Calculated properties

the reaction NiCp(NO)* → Ni(Cp)* + NO* on Al/Ni-terminated NiAl(110) precovered with 22.4 Ni per nm² (periodic surface cell of 0.94 square nanometres) was studied in RPBE//rev-vdW-DF2 (remark: the surface itself rearranges; the layer rearranges into a higher form than its reference, and a lower one may exist; it binds differently on the clean surface), where its TS energy shift, covered minus clean surface, gas-referenced equals -1.85 eV.

Fe at the Si position (Fe_Si) in 3C-silicon carbide (3C polytype, charge +1, spin 1/2, about D2d symmetry, nucleus: Fe with 4 C at 1.89 to 1.90 Å, part of the defect and with the most spin) was studied in HSE (remark: the ground state is unsure; may be spin-contaminated), where its integrated spin magnetization in the atom's Voronoi volume equals 1.736 electrons, its atomic s spin population ρ_s (PAW sphere) equals 0.016 electrons, its PAW-sphere p spin population of the atom equals -0.042 electrons and its d-orbital spin population in the atom's PAW sphere equals 1.705 electrons.

An In atom (with a share of the trapped electrons; neighbours O at 2.11, 2.22, 2.31 and 2.45 Å; nearest metal Ga at 2.69 Å; 3.39 Å from the defect) at interstitial H (charge -1; as a hydroxyl; nearest metals Ga at 2.4 Å, Ga at 2.5 Å, Ga at 2.7 Å, Ga at 2.8 Å and In at 3.2 Å) in amorphous oxide of In and Ga in the atomic ratio 1:2 was studied in r²SCAN (remark: not checked against measurements; a learned potential made the glass; it may ionize in a larger cell; metals trap two of the electrons, and in HSE06 such forms are almost never as stable as charge +1; without the cell's charged background, about 0.2 eV higher per unit of positive charge; with the core hole its sign may differ), where its initial-state contribution to the In 1s binding energy shift from the average over In atoms in the defect-free film equals -0.11 eV and its ΔE_B(In 1s, initial state) with respect to the same site in the defect-free cell equals -0.35 eV.

Within rev-vdW-DF2, Mo substituting for W in an isolated 2H-WS2 monolayer biaxially stretched by 4% (remark: not checked against measurements) is found to have a zero-charge formation energy from bcc Mo and bcc W metals of -0.22 eV.

Within r²SCAN on HSE06 geometries, the F-Ge pair (F_O–Ge_Al) in α-alumina (space group R-3c) (charge -1, spin 1/2, about C1 symmetry, nucleus: O with 3 Al at 1.79 to 1.88 Å, 2.65 Å from the atom with the most spin) (remark: this charge is never the stable one) is found to have a ¹⁷O quadrupole coupling constant of 2.89 MHz and an integrated spin magnetization in the atom's Voronoi volume of 0.044 electrons.

Within CCSD(T)//ωB97X-D3(BJ), the gas-phase dissociative ionization e⁻ + SiMe3(CH2tBu) → SiMe3⁺ + CH2tBu + 2 e⁻ (remark: not checked against measurements) is found to have a thermochemical threshold at 0 K of 10.05 eV.

the reaction Ti(CH3CH(CH3)O)* + H* → Ti* + CH3CH(CH3)OH* on Si/Ti-terminated C54-TiSi2(131) (axes a < b < c) was studied in RPBE//rev-vdW-DF2 (remark: this method puts whole depositions too far uphill), where its reaction energy for separately adsorbed reactants and products equals 1.12 eV.

The Ga recoil in GaInAs2 (CuAu-ordered zinc blende, PKA bonded to 4 As, 144-atom supercell, 0 K, recoil along [0.32 -1 -0.62], 23° from the nearest bond direction, impact parameter 1.0 Å to the As atom 2.3 Å ahead, single trajectory at E_PKA = 24.8 eV) was studied in r²SCAN molecular dynamics, where its displacement of the primary knock-on atom from its lattice site at 5.4 fs equals 0.44 Å, its displacement of the primary knock-on atom from its lattice site at 8.21 fs equals 0.67 Å, its displacement of the primary knock-on atom from its lattice site at 12.76 fs equals 1.00 Å, its displacement of the primary knock-on atom from its lattice site at 18.35 fs equals 1.31 Å, its displacement of the primary knock-on atom from its lattice site at 27.12 fs equals 1.67 Å and its displacement of the primary knock-on atom from its lattice site at 40 fs equals 2.18 Å.

A Si atom (in C10H28GeO2SbSi2; bonded to 3 C and Sb; one of 2 alike) of the adsorbed product of the step O-Ge(OEt)3* + Sb(SiMe3)3 → O-Ge(OEt)2(Sb(SiMe3)2)* + SiMe3(OEt) (earlier: Ge(OEt)4 binds at O-H and loses OEt as EtOH) on α-cristobalite SiO2(101) with 4.9 single silanols per nm² (coverage 0.61 per nm²) was studied in r²SCAN ΔSCF on r²SCAN+rVV10 geometries (remark: its lab check passed, but had no case like this; the product may have lower forms), where its Si 2p3/2 XPS shift due to initial-state effects, measured from the substrate's own peak equals -1.66 eV.

HCOOH* → CHOH* + O* on EtCp-precovered Mo(110) (2.3 EtCp/nm²) (periodic surface cell of 1.75 square nanometres) was studied in rev-vdW-DF2 (remark: this method missed its lab check on clean surfaces' barriers; any barrier to entering the layer is left out), where its transition-state energy referenced to the vapour-phase reactant equals -0.85 eV.

Diffusion of the Mg_Sc-V_Sc complex in C-type scandium oxide (path: the lowest for long-range travel, charge -4) was studied in r²SCAN (remark: the pair may not be bound; a rival form or path lies close; not checked against measurements), where its migration energy E_m at ΔV/V_0 = -1.5% (hydrostatic) equals 2.460 eV, its migration energy E_m at ΔV/V_0 = +1.5% (hydrostatic) equals 2.351 eV, its migration energy at -2% biaxial strain in the (001) plane for the most favorable orientation equals 2.232 eV, its migration energy at +2% biaxial strain in the (001) plane for the most favorable orientation equals 2.092 eV, its minimum hopping barrier among orientations at ε = -1% under uniaxial stress σ ∥ [110] equals 2.392 eV and its minimum hopping barrier among orientations at ε = +1% under uniaxial stress σ ∥ [110] equals 2.344 eV.

Within r²SCAN ΔSCF on r²SCAN+rVV10 geometries, a surface Si atom (bonded to 2 Si and Ge, and to Al of the adsorbate; level with the adsorbate-free surface's top heavy atom) beside the adsorbed product of the step Si-H* + AlMe2(OiPr) → Si-AlMe(OiPr)* + CH4 on H-terminated Si0.5Ge0.5(100)-(2×1) (one H per dimer atom) (0.82 nm⁻² coverage) (remark: its lab check passed, but had no case like this; one random arrangement of the alloy; the product may have lower forms) is found to have a Si 2p3/2 binding energy (referenced to the vacuum level of the adsorbate-free surface, calibrated to one measured line) of 103.69 eV, a Si 2p3/2 core-level shift with respect to the substrate line of -0.26 eV, a Si 2p3/2 XPS shift due to initial-state effects, measured from the substrate's own peak of -0.38 eV and a final-state relaxation term in BE(Si 2p3/2) − BE(substrate Si 2p3/2) of 0.12 eV.

Within harmonic transition-state theory on r²SCAN+rVV10//rev-vdW-DF2, the reaction Ni(PF3)4* → Ni(PF3)3* + PF3* on the Ni/Si termination of NiSi(111) precovered by H at 2.6 per nm² (periodic surface cell of 1.54 square nanometres) (remark: the same calculation in rev-vdW-DF2 missed its lab check on clean surfaces' barriers; may be too fast, as any rise to the separated fragments isn't counted) is found to have a log10(k_1/s⁻¹), forward step, T = 200 °C of -1.5, a log10(k_1/s⁻¹), forward step, T = 300 °C of 1.2, a log10(k_1/s⁻¹), forward step, T = 400 °C of 3.1 and a log10 of the reactive uptake coefficient at 300 °C, excluding site blocking by the layer of -10.9.

Within GGA-PBEsol, the band of the wag of NH2 bonded to Hf and Si (mixed with the twist of NH2 bonded to Hf and Si; the highest in wavenumber of 4 such; one mode per cell) at the reacting site after the step N-H* + HfBr4 → N-HfBr3* + HBr on β-Si3N4(0001) with 6.0 NH2 and 6.0 NH per nm² (1.5 nm² cell) (remark: such values missed their lab check in r2SCAN+rVV10; the product may have lower forms) is found to have a band position (harmonic approximation) of 1056 cm^-1.

the aqueous cleavage of the Si-Si bond of SiF-Si at a corner of a ten-atom cage cut from silicon and capped with H, as on a (111) face (a cluster model of silicon) by F⁻ with NH4⁺ (associative mechanism, 3 additional explicit waters, preformed etchant complex at 1 mol/L) was studied in LC-ωPBE-D3(BJ)/SMD//B3LYP-D4 (remark: this method missed its lab check), where its Gibbs free energy of the product complex relative to the separated reactants at 25 °C equals -49.0 kJ/mol.

An O atom (bonded to 2 In and 2 Zn; 3.96 Å from the defect) at interstitial H (charge -1; as H on metal; nearest metals Zn at 1.6 Å, In at 1.9 Å, Ga at 2.5 Å, Ga at 3.0 Å and Ga at 3.4 Å) in amorphous oxide with a metal composition of In:Ga:Zn = 1:1:2 was studied in r²SCAN (remark: such values missed their lab check; a learned potential made the glass; usually not the lowest form at this charge; includes a lasting rearrangement of the glass), where its C_Q(¹⁷O) equals -2.29 MHz and its electric-field-gradient (EFG) asymmetry η equals 0.53.

Hg at the Ti position (Hg_Ti) in rutile titanium dioxide (spin state with total moment 1 μB for defect charge +1 and 0 μB for defect charge 0) was studied in r²SCAN (remark: one charge is never the lowest (negative U); depends on the cell's size), where its configuration coordinate displacement ΔQ for the +1/0 transition equals 1.96 amu^½ Å and its largest atomic displacement between the +1 and 0 charge states equals 0.14 Å.

Within r²SCAN+rVV10, the ligand transfer F* + Si(CH3)3(NMe2) → NMe2* + SiF(CH3)3, which hands NMe2 to a top Hf atom (originally bonded to 5 F and 3 O) on fluorinated m-HfO2(-111) with 18.3 F/nm² (in-plane supercell area: 1.31 nm2) (remark: the starting site has a lower form; the surface is metastable, as it has a lower form) is found to have an interatomic N-Hf distance in the activated complex (bond made by the reaction) of 2.18 Å, an interatomic Si-F distance in the activated complex (bond made by the reaction) of 1.87 Å, a Si-N separation at the saddle point (bond broken in the reaction) of 2.25 Å, a F-Hf separation at the saddle point (bond broken in the reaction) of 2.08 Å and an ω_imag at the TS, lower bound on its absolute value of 112 cm^-1.

One Ar atom in amorphous MgSiO3 (at one cell's lowest site, centred 2.47 Å from the nearest atom of the undisturbed glass, closest contact Ar to O 2.74 Å, at rest) was studied in r²SCAN+rVV10 (remark: a learned potential made the glass; bonds of the glass change), where its maximum guest harmonic frequency in the frozen-host approximation equals 200 cm^-1, its 2nd highest harmonic vibrational wavenumber of the guest in the rigid glass equals 140 cm^-1 and its guest harm. vib. freq. (3rd highest, glass fixed) equals 100 cm^-1.

one Zn atom on free-standing monolayer 1H-MoTe2 with one Te vacancy in the upper face was studied in RPBE on r²SCAN+rVV10 geometries (remark: the same calculation in r2SCAN+rVV10 missed its lab check), where its binding strength at the deepest site, measured from the isolated atom (positive if bound) equals 0.74 eV, its penetration transition-state energy vs. free atom equals 2.00 eV, its relative energy of the deepest site (zero: adatom on pristine sheet) equals -0.87 eV and its energy at the through-sheet saddle point with respect to an adatom on the defect-free sheet equals 1.87 eV.

An O atom (bonded to 2 In and 1 Ga; 3.19 Å from the defect) at an O vacancy (charge +2; the missing O was bonded to 2 In, 1 Ga and 1 Zn; nearest metals Zn at 2.2 Å, In at 2.3 Å, In at 2.3 Å, Ga at 2.9 Å and Ga at 3.2 Å) in amorphous oxide with a metal composition of In:Ga:Zn = 1:3:2 was studied in HSE06 on r²SCAN geometries (remark: such values missed their lab check; a learned potential made the glass), where its C_Q(¹⁷O) equals 4.52 MHz.

silver at the coincidence-lattice interface of iridium (111) with the (0001) face of β-phase Si3N4 (1.60 nm² of interface per solute atom, surface cell ratio 25:3, relative rotation 30°, residual Si3N4 strain 3.2% / 3.2%) was studied in r²SCAN (remark: this method missed its lab check; an idealized interface, with no sites tried inside the Si3N4; the fracture surfaces are metastable; includes a transfer of charge that parted faces wouldn't have), where its change in Griffith work of interfacial separation per solute atom (Rice-Wang, negative if embrittling), solute on the Si3N4 fracture surface equals 0.49 eV and its solute-induced change in the work of separation per unit area, with the solute left on the Si3N4 fracture surface equals 0.05 J/m^2.

gaseous AlF2 (name: aluminium difluoride) was studied in binary-encounter-Bethe (BEB) theory on G0W0 levels//ωB97X-D3(BJ) (remark: not checked against measurements), where its total ionisation cross section σ_ion for 10 eV electrons equals 0.0190 Å², its total ionisation cross section σ_ion for 12 eV electrons equals 0.196 Å², its total ionisation cross section σ_ion for 15 eV electrons equals 0.433 Å², its total ionisation cross section σ_ion for 20 eV electrons equals 1.35 Å², its total ionisation cross section σ_ion for 30 eV electrons equals 2.87 Å² and its total ionisation cross section σ_ion for 50 eV electrons equals 4.30 Å².

Within rev-vdW-DF2, Zr in place of one Si atom 3.1 Å below the Si-terminated PtSi(011) surface (axes b < a < c) is found to have a vertical offset of Zr above the highest atoms of the clean substrate of -2.62 Å, an off-center displacement of Zr of 0.52 Å, a Zr–Pt nearest-neighbour distance of 2.58 Å, a Zr–Si nearest-neighbour distance of 3.03 Å, an AIM atomic charge q_Zr of 1.76 e and a maximal displacement magnitude among host atoms of 0.71 Å.

Within ωB97M-V/SMD//B3LYP-D4 with no outer waters, [ScF3(OH)(H2O)2]− in water (dist. oct., spin mult. 1) is found to have an energy of the highest occupied molecular orbital of -10.265 eV, an E(LUMO) (may correspond to a diffuse state) of 0.659 eV, a solvation energy from a continuum solvent model of -389.2 kJ/mol and a molecular dipole moment referenced to the center of mass of 14.69 D.

Within r²SCAN, an O atom (bonded to 1 In and 2 Ga; 2.21 Å from the defect) at an O vacancy (charge +2; the missing O was bonded to 1 In and 2 Ga; nearest metals Ga at 1.9 Å, Ga at 2.3 Å, In at 2.5 Å, In at 3.0 Å and Ga at 3.2 Å) in amorphous oxide with a metal composition of In:Ga:Zn = 2:3:1 (remark: not checked against measurements; a learned potential made the glass; without the cell's charged background, about 0.2 eV higher per unit of positive charge; with the core hole its sign may differ) is found to have an initial-state contribution to the O 1s binding energy shift from the average over O atoms in the defect-free film of 0.21 eV and a ΔE_B(O 1s, initial state) with respect to the same site in the defect-free cell of 0.79 eV.

the reaction Al(CH3)2Cl* → Al(CH3)2* + Cl* on Al-terminated Al3Ta(110) precovered with 17.2 Al per nm² (1.4 nm² cell) was studied in harmonic transition-state theory on RPBE//rev-vdW-DF2, where its log10(k_1/s⁻¹), forward step, T = 200 °C equals 9.5, its log10(k_1/s⁻¹), forward step, T = 300 °C equals 9.9, its log10(k_1/s⁻¹), forward step, T = 400 °C equals 10.3, its log10 of the reverse rate constant in s⁻¹ at 300 °C, per site at unit coverages equals 11.1 and its log10 of the reaction probability per incident gas molecule at 300 °C equals -5.8.

Within GGA-PBEsol, a lone Os ad-atom on Cu(100) (remark: the same calculation in r2SCAN+rVV10 missed its lab check on metal adatoms) is found to have a ΔE_ads from the free atom (negative = exothermic) of -5.145 eV.

the gas-phase ligand exchange Ti(N(CH3)2)2Cl2 + BH3 → TiH(N(CH3)2)2Cl + BH2Cl was studied in collision-limit rate theory on CCSD(T)//ωB97X-D3(BJ) (remark: not checked against measurements; no saddle was found, and the real rate may be far lower), where its common logarithm of an upper bound on the second-order rate coefficient in cm³ molecule⁻¹ s⁻¹ at 100 °C in the infinite-pressure limit equals -22.4, its common logarithm of an upper bound on the second-order rate coefficient in cm³ molecule⁻¹ s⁻¹ at 200 °C in the infinite-pressure limit equals -19.4, its common logarithm of an upper bound on the second-order rate coefficient in cm³ molecule⁻¹ s⁻¹ at 300 °C in the infinite-pressure limit equals -17.4 and its common logarithm of an upper bound on the second-order rate coefficient in cm³ molecule⁻¹ s⁻¹ at 400 °C in the infinite-pressure limit equals -16.1.

Within DD-RSH-CAM, Ce at the Y position (Ce_Y) in YAG garnet (remark: a charge may not be stable; the carriers may be the host's own; a further charge may be stable; not checked against measurements) is found to have a lowest stable charge state of -1 e.

The Nb-Zn pair (Nb_Sn–Zn_Sn) in rutile tin dioxide (most stable geometry for each charge state) was studied in DD-r²SCAN (remark: not checked against measurements), where its relaxation volume (charge state +1, electron reservoir at the VBM) equals 1.3 Å^3 and its relaxation volume ΔV_rel of the +1 charge state, Fermi energy at the conduction band edge equals 9.9 Å^3.

a missing Se atom near the interface between an amorphous Al2O3 overlayer and monolayer WSe2 (in monolayer WSe2, 1.5 Å from interface 2, coordinated by 3 W) was studied in HSE06+D3(BJ) (remark: one site in one model; this method missed its lab check), where its A_iso(183W) of the atom with the highest spin population, q = -1 equals -16.7 MHz.